Calculated properties

r²SCAN+rVV10 predicts that the reaction SiH2I2 → SiH2I* + I* on non-crystalline Si3N4 with 4.3 surface NH2 and 4.3 surface NH per square nanometer (1.16 nm² cell) (remark: this method missed its lab check on barriers; its edge-sharing tetrahedra may be unusually reactive; one patch of a glass that a learned potential made; the slab has a lower form) has a saddle-point energy relative to the isolated reactants of -0.12 eV.
optB88-vdW//r²SCAN+rVV10 predicts that the reaction O-[C2H6ClSi]* + Hf(NMe2)4 → O-Hf(NMe2)3* + [C2H6ClSi]NMe2 (Hf(NMe2)4 = tetrakis(dimethylamido)hafnium) at a full inhibitor layer of dichlorodimethylsilane (bound by SiMe2Cl2 + H* → SiC2H6Cl* + HCl; 2.8 per nm²), less one molecule per cell, on amorphous SiO2 with 4.1 OH per nm² (1.45 nm² cell) (remark: not checked against measurements; from a constrained structure, not a true saddle; one patch of a glass that a learned potential made; the slab has a lower form; the true top may be higher) has a saddle-point energy relative to the isolated reactants of -0.21 eV and an activation barrier from the adsorbed state of 0.89 eV.